formula, symmetry, theory, average net Bader charge per Zr atom [e], average net Bader charge per Pd atom [e], average net Bader charge per S atom [e]
Zr3PdS, Cmcm, r2SCAN, 1.33, -2.16, -1.82